{"formula": "initially bare rutile TiO2(110), after adsorbing 3.5 HCl per nm²", "case": "1.15 nm² cell", "xc": "r2SCAN+rVV10", "remark": "a rebuilt layer, which a real surface needn't reach; sensitive to the slab's thickness", "surface-modification-induced change in vacuum level relative to the electrostatic potential at the slab center [eV]": 0.48}
{"formula": "rock-salt TiN", "sg": "Fm-3m", "case": "Si on Ti's site", "xc": "PBEsol", "remark": "not checked against measurements", "relaxation volume [Å^3]": -2.4, "rate of change of formation energy with (001) in-plane biaxial tensile strain [meV/%]": 72, "strain derivative of the defect formation energy under uniaxial tension along [100] [meV/%]": 30}